DFT results

underdense amorphous InGaZnO4 of density 5.24 g/cm³, In atom (bonded to 6 O; 3.99 Å from the defect) at an O vacancy (charge 0; the missing O was bonded to 1 Ga and 2 Zn; nearest metals Ga at 1.6 Å, Zn at 1.7 Å, Zn at 2.1 Å, Zn at 2.9 Å and Ga at 3.0 Å) by r²SCAN (remark: not checked against measurements; a learned potential made the glass; includes a lasting rearrangement of the glass; with the core hole its sign may differ) -> initial-state indium 1s core-electron binding energy minus its mean value in the film without defects 0.04 eV, initial-state In 1s core-level binding energy shift relative to the same atom in the defect-free structure -0.06 eV
single Nb atom on free-standing graphene with a six-atom vacancy (one ring removed) whose 6 edge atoms are each terminated by one H by RPBE on r2SCAN+rVV10 geometries (remark: not checked against measurements; the highest hop lies on one face, not in the crossing; assumes that the spin changes freely) -> energy barrier for passing through the monolayer from the landing site 1.04 eV
gas-phase dissociation TeCl(OMe)⁺ → Te(OMe)⁺ + Cl by ωB97M-V//ωB97X-D3(BJ) (remark: not checked against measurements) -> ΔE_diss(0 K) 2.73 eV
Al(CH3)3Cl adsorbed on Rh(211) by rev-vdW-DF2 (remark: this method missed its lab check; a pose with a barely broken bond is lower; some starts fell apart, so it may be short-lived) -> reaction energy to form it from solid aluminum and gaseous CH4, HCl and H2 -0.64 eV
R3m InGaZnO4 with 11.1% of the In atoms replaced by Si (1.4×10²¹ cm⁻³), crystal with Ga and Zn in separate layers, periodic array of neutral dopants, at the undoped r2SCAN lattice, no spin-orbit coupling by HSE06 on r2SCAN geometries (remark: this method missed its lab check) -> theoretical dopant-induced band-gap change ΔEg between host-derived band edges -0.277 eV
SiICH2CHCH2(ads) → CH2CHCH2(ads) + SiI(ads) on mixed-terminated (Co/Si) CoSi(100) by optB88-vdW//rev-vdW-DF2 (remark: the same calculation in rev-vdW-DF2 missed its lab check) -> barrier height from the adsorbed reactant to the transition state 0.98 eV
wurtzite GaN with Be on 16.7% of the cation sites and Ti on 16.7% of the cation sites, stress-free, one quasi-random Ga32Be8Ti8N48 cell by r²SCAN (remark: not checked against measurements) -> static dielectric constant in the c-plane, strain-clamped 11.59, static dielectric constant parallel to c at constant strain, ε∥^S 13.94
transition state in the aqueous cleavage of the Si-O bond of Si(CH3)3-OSi(OH)3 (a cluster model of a silylated oxide or low-k film) by water (helped by HF), 3 further explicit waters, etchant at 1 mol/L, direct path with no adduct; at this point: Si-O forms, Si-O breaks and H transfer by ωB97M-V/SMD//B3LYP-D4 -> Si(central)–O(leaving) Wiberg index 0.18, net atomic charge of the silicon centre from intrinsic atomic orbitals 1.52 e, IAO atomic charge on the departing O atom -0.90 e, Si-O WBO (bond being formed) 0.43
wurtzite Al0.67Sc0.33N with Ga on 8.33% of the cation sites, (0001) film at -1% biaxial strain, one quasi-random Al28Sc16Ga4N48 cell, uniform polarization reversal through the layered hexagonal structure by r2SCAN+rVV10 -> VTS per cation 20.72 Å3, c/a ratio at the saddle point 1.416, theoretical energy gap (at the transition state) 1.90 eV
gas-phase dissociation GaBr3(OMe2) → GaBr3 + Me2O by r2SCAN-D4//ωB97X-D3(BJ) (remark: not checked against measurements) -> 0 K bond dissociation energy 0.95 eV
α-cristobalite SiO2(101) with 4.9 single silanols per nm², O atom (in Cl3H2HfO2Y; bonded to Hf and Y) of the adsorbed product of the step Y-O-H* + HfCl4 → Y-O-HfCl3* + HCl (earlier: YCp3 binds at O-H and loses Cp as CpH, then H2O replaces the grafted group's Cp with OH, releasing CpH (twice)), coverage 0.61 per nm² by r2SCAN ΔSCF on r2SCAN+rVV10 geometries (remark: not checked against measurements; one OH had gained or lost an atom beforehand, which the equation doesn't show; the product may have lower forms) -> O 1s chemical shift referenced to the oxygen atom bonded to 2 H in the free H2O molecule -3.73 eV, initial-state O 1s chemical shift referenced to O bonded to 2 H atoms in the free H2O molecule -0.13 eV, final-state component ΔE_final of the O 1s shift from O bonded to 2 H in H2O gas -3.60 eV
Si dangling bond back-bonded to three O atoms near the interface of SiO2 on the polar (0001) and (000-1) faces of 4H-SiC, 4.6 Å into the amorphous SiO2 from interface 1, the Si face, (0001), of 4H-SiC against SiO2, total charge 0, reaction: Si• + HCl → Si-Cl + H by r²SCAN (remark: one path at one site in one model; only H's modes are counted, with one too many at the saddle; not checked against measurements) -> zero-point energy correction to the forward activation energy, with hydrogen -0.090 eV, zero-point vibrational energy (ZPVE) correction to the forward barrier height, deuterium case -0.064 eV, ZPE correction to the reverse activation energy (H) 0.041 eV, ZPE(transition state) − ZPE(final state) for deuterium 0.029 eV, zero-point energy of the products minus that of the reactants, with hydrogen -0.132 eV, ΔE_ZPE (reaction, D) -0.093 eV
gaseous PtOCl, name: chlorooxoplatinum by r2SCAN-D4//ωB97X-D3(BJ) (remark: a ground state's spin is unsure) -> electronic energy of the quartet relative to the doublet 0.25 eV
AlN in P63mc, wurtzite structure, in compression along [0001], other stresses relaxed by r²SCAN -> lateral strain in the [2-1-10] direction at 0.8% axial compression 0.2 %, lateral strain in the [2-1-10] direction at 2% axial compression 0.4 %, lateral strain in the [2-1-10] direction at 4% axial compression 0.9 %, lateral strain in the [2-1-10] direction at 6% axial compression 1.5 %, lateral strain in the [2-1-10] direction at 8% axial compression 2.1 %, lateral strain in the [2-1-10] direction at 8.6% axial compression 2.4 %
Si(NMe2)4 adsorbed on hydroxylated α-Al2O3(0001), with 15.3 bridging OH per nm², coverage 0.73 per nm², intact by r2SCAN+rVV10 -> closest H···N hydrogen-bonding contact, surface O-H as donor 2.15 Å, largest Si-N bond length change upon adsorption 0.022 Å, largest C-N bond length change upon adsorption 0.017 Å, largest C-H bond length change upon adsorption 0.013 Å
OSG (SiCOH) with two methyl groups per three Si atoms (modeled as Si27C18O45H54), reaction Si-O + NH3 → Si-NH2 + H-O of one molecule with one Si-O bond, at the bond with the lowest transition state found by rev-vdW-DF2 on r2SCAN+rVV10 geometries (remark: barely checked against measurements; the glass is a bond-switching model; probably about 0.2 eV too low, to judge by coupled cluster on molecules) -> energy barrier relative to the most stable pre-reaction complex at the bond 1.27 eV
ZrCl3 adsorbed on Si-terminated ZrSi2(021) (axes c < a < b) by rev-vdW-DF2 -> smallest bond length between Zr of the adsorbate and Si of the surface 2.68 Å, shortest Zr_ads–Zr_surf distance 3.47 Å, smallest bond length between Cl of the adsorbate and Zr of the surface 2.73 Å, largest Zr-Cl bond length inside the adsorbate 2.52 Å
gas-phase reaction B(NEt2)3 → BH(NEt2)2 + EtN=CHMe by transition-state theory on CCSD(T)//PBE0-D3(BJ) (remark: not checked against measurements) -> log10 of the high-pressure-limit rate constant in s⁻¹ at 200 °C -17.4, log10 of the high-pressure-limit rate constant in s⁻¹ at 300 °C -11.8, log10 of the high-pressure-limit rate constant in s⁻¹ at 400 °C -7.9
crystalline PbF2 in Fm-3m, etch reaction PbF2(s) + Hhfac(g) → PbF(hfac)(g) + HF(g) by HSE06-D3(BJ)//r2SCAN+rVV10 (remark: only r2SCAN+rVV10 has a lab check's verdict) -> energy of the overall reaction per atom removed 1.96 eV
2H-moly disulfide in #194, Al interstitial by r2SCAN+rVV10 (remark: the spin is unsure; a lower state may be missing) -> unpaired electron count at charge +3 0.0, unpaired electron count at charge +2 1, unpaired electron count at charge +1 0.0, μ_Al in the PAW sphere at defect charge state q = +2 0.10 μB
SiCl2I2_ad → SiCl2I_ad + I_ad on RhSi(011) (MnP-type, Si-terminated, axes b < a < c) by harmonic transition-state theory on rev-vdW-DF2 (remark: this method missed its lab check on barriers) -> log10(k1/s⁻¹), forward step, T = 200 °C 11.2, log10(k1/s⁻¹), forward step, T = 300 °C 11.5, log10(k1/s⁻¹), forward step, T = 400 °C 11.6, lg(k_rev/s⁻¹) at 300 °C, site-normalised, unit coverages -1.3, log10 of the reaction probability per gas-surface collision at 300 °C 0.0
aqueous cleavage of the Si-O bond of SiF3-OSO2OH (a cluster model of SiO2 in sulfuric acid) by H3PO4, 3 further explicit waters, etchant at 1 mol/L, associative path by PBE0-D3(BJ)/SMD//B3LYP-D4 (remark: this method missed its lab check) -> free energy of the pre-reaction complex with respect to the isolated reactants at 25 °C -47.9 kJ mol⁻¹, Gibbs energy of activation Δ‡G for TS1 measured from the isolated reactants (formation of the Si-O bond, 25 °C) -34.7 kJ mol⁻¹, ΔG(INT1, adduct) at 25 °C relative to separated reactants -61.5 kJ mol⁻¹, ΔG‡(TS2) with respect to the separated reactants for Si–O bond formation at 25 °C -42.2 kJ mol⁻¹, ΔG(separated reactants → adduct Int2) at 25 °C -65.4 kJ mol⁻¹, relative Gibbs energy of TS3 (Si-O scission and H transfer, 25 °C, separated reactants = 0) -28.8 kJ mol⁻¹
the gas-phase dissociative electron attachment e⁻ + V(O)Me3 → V(O)Me2 + CH3⁻ by ωB97M-V//ωB97X-D3(BJ) (remark: not checked against measurements) -> 0 K thermochemical limit for the reaction 2.28 eV
elemental silicon (Si) in #227, in tension along [100], other stresses relaxed by RPBE -> true stress at 30% tensile strain 25.0 GPa
gaseous Y(OH)2⁻, singlet, anion of: dihydroxoyttrium by ωB97X-D3(BJ) -> Hirshfeld charge q(Y) -0.26 e, Hirshfeld group charge of each hydroxido ligand -0.37 e
SrPt2Cd4 intermetallic in #136, r2SCAN structure by r2SCAN + spin-orbit coupling + Boltzmann transport with a constant relaxation time (remark: the same calculation in r2SCAN missed its lab check on Hall coefficients for a constant mean free path; a component's sign depends on the scattering that is assumed) -> 295 K ordinary Hall coeff. (low field, B along a, − for electrons, + for holes) 0.786 ×10⁻¹⁰ m³/C, 295 K low-field ordinary Hall coefficient (B along c, electrons negative, holes positive) 1.72 ×10⁻¹⁰ m³/C, ordinary RH at 295 K (low-field limit, directional average, negative if electron-like) 1.10 ×10⁻¹⁰ m³/C
WSi2 in I4/mmm, dissolved Ti, rich limits set by the pure elements or spontaneous vacancies, ignoring other compounds by r²SCAN (remark: this method missed its lab check; may not be converged with the cell's size; this route is in doubt) -> equilibrium activation energy for diffusion by the W vacancy mechanism, relative to its most stable site (W-rich limit) 10.14 eV, equilibrium activation energy Q for diffusion via W vacancies in the Si-rich limit, measured from its lowest-energy site 9.20 eV
tetragonal Hf0.5Zr0.5O2 (P42/nmc) with cation sites 6.25% occupied by Y and O sites 1.56% vacant for compensation and 1.56% vacant uncompensated, stress-free, one quasi-random Hf15Zr15Y2O62 cell by PBEsol (remark: not checked against measurements) -> average high-frequency dielectric constant ε∞ 5.53
vitreous HfO2, reaction Hf-O + H2O → Hf-OH + H-O of one molecule with one Hf-O bond, at one 2.2 Å bond picked as typical, with the attacked Hf bonded to 6 O, and the leaving O to 4 Hf at angles of 99°, 102° and 105° to the bond, at the transition state by r2SCAN+rVV10 (remark: a learned potential made the glass; other bonds change too; the attacked bond doesn't fully break; a higher saddle may lie on the way) -> internuclear distance r between the attacked hafnium and the leaving oxygen 2.35 Å, distance from the molecule-derived O to the attacked Hf site 2.06 Å, d(O_molecule–H_transferred) 1.83 Å, distance of the transferred hydrogen atom from the leaving oxygen atom 1.01 Å
bare (0001) face of ruthenium, reaction HfCp(NMe2)3 → Hf(C5H5)(NMe2)2* + NMe2* (HfCp(NMe2)3 = (cyclopentadienyl)tris(dimethylamido)hafnium) at a full inhibitor layer of 2,2,6,6-tetramethyl-3,5-heptanedione (enol) (bound by Hthd → C11H19O2* + ½ H2; 1.9 per nm²), 1.57 nm² cell, gas at 10 Pa by transition-state theory on rev-vdW-DF2//r2SCAN+rVV10 (remark: not checked against measurements; from a constrained structure, not a true saddle; the inhibitors move aside, over an unknown barrier; with estimated vibrations) -> log10 of the first-order rate constant for reaction of the adsorbed species, in s⁻¹, at 250 °C -35.0
substitutional S at a top-layer Si site of the Si-terminated tetragonal MoSi2(112) surface, S relaxes off the site by r2SCAN+rVV10 on rescaled rev-vdW-DF2 geometries (remark: the same calculation in rev-vdW-DF2 missed its lab check on pure metals) -> formation energy of substitutional S on the Si site relative to H2S(g) − H2(g) and Si(s) -0.69 eV, energy change on moving the impurity to this site from an equivalent site 4.4 Å below the surface -1.76 eV
the gas-phase reaction Zr(OMe)3(OEt) → ZrH(OMe)3 + MeCHO by ωB97M(2)//PBE0-D3(BJ) (remark: not checked against measurements) -> reaction enthalpy change, ΔH_rxn (298 K) 228.2 kJ mol⁻¹